Calculated properties

[DFT-PBE] WCrO6 (P4/mmm), -2% biaxial strain in the (001) plane: mean in-plane stress (negative in compression) = -12.80 GPa
[DFT-PBE] AlCu2GaO4 (C2/m), biaxially strained by -0.5% in the (001) plane (remark: doubtful): mean in-plane stress (negative in compression) = -1.810 GPa
[DFT-PBEsol] TaNbO5 (Pm), +3% biaxial strain in the (001) plane: mean in-plane stress (negative in compression) = 13.21 GPa
[DFT-PBEsol] FeAl (Pm-3m), -1% biaxial strain in the (110) plane (remark: doubtful): mean in-plane stress (negative in compression) = -4.474 GPa
[rev-vdW-DF2] Mo2STe3 (P3m1), biaxially strained by -2% in the (0001) plane: mean in-plane stress (negative in compression) = -3.831 GPa
[DFT (LDA)] Ge2SSeSn2Te2 (Pm), biaxially strained by -1.5% in the (001) plane: mean in-plane stress (negative in compression) = -1.316 GPa
[DFT-PBE] GeSi2N4 (Pm), -2.4% biaxial strain in the (100) plane, other dimensions held: mean in-plane stress (negative in compression) = -13.19 GPa
[DFT-PBEsol] Ge3SnTe4 (Cm), +2.4% biaxial strain in (001), no Poisson relaxation: mean in-plane stress (negative in compression) = 2.022 GPa